Q: What does GGA-PBE give for MgMnF4 [Cmmm, No. 65]?
A: The mean electron effective mass is 0.52 electron masses.

Q: What does GGA-PBEsol give for Pb2TiSnO6 [P4mm, No. 99]?
A: The lattice constant a is 3.993 Å, the lattice constant c is 8.174 Å, the density is 8.628 g/cm³ and the mean distance to the nearest neighbour is 2.080 Å.

Task: estimate the r²SCAN result for TiGeN2O [Cc] (+1.5% shear strain between [001] and [100]).
Answer: mean distance to the nearest neighbour 1.801 Å, shortest distance from O to its first shell of neighbours 1.766 Å and longest distance from O to its first shell of neighbours 1.808 Å

Task: estimate the DFT-LDA result for In2PAs [P-4m2] (remark: without LO-TO splitting).
Answer: highest zone-center phonon frequency 307 cm⁻¹

Task: estimate the PET-OMat-S (machine-learned potential) result for Fe2Ni [I4/mmm, No. 139].
Answer: volume 11 Å³ per atom

Task: estimate the SevenNet-l3i5 (machine-learned potential) result for Ti12BCSi4 [P-62m] (-0.8% biaxial strain in the (0001) plane).
Answer: volume 14 Å³ per atom

Task: estimate the GGA-PBE result for PtRu2GaAl2 [Cmmm, No. 65] (at 10 GPa).
Answer: volume 13 Å³ per atom

Q: What does PET-OMat-S (machine-learned potential) give for LaCrGe3 [P6_3/mmc, No. 194] (+3% biaxial strain in the (11-20) plane)?
A: The energy relative to the unstrained cell is 16.95 meV/atom and the mean in-plane stress, positive in tension is 4.481 GPa.

Task: estimate the GW (G0W0 from PBE) result for CaMgF4 [Cmmm, No. 65] (+3.6% uniaxial strain along [100]).
Answer: calculated band gap 10.5 eV

Task: estimate the GGA-PBEsol result for Pb6ZnSe7 [R-3m] (+2.4% uniaxial strain along [0001]).
Answer: energy relative to the unstrained cell 2.266 meV/atom and uniaxial stress, positive in tension 1.159 GPa

Q: What does MACE-MPA-0 (machine-learned potential) give for Zn2InAl3O8 [Cm, No. 8]?
A: The bulk modulus is 114 GPa.

Task: estimate the rev-vdW-DF2 result for TiSnSe4 [P2/m, No. 10].
Answer: volume 24 Å³ per atom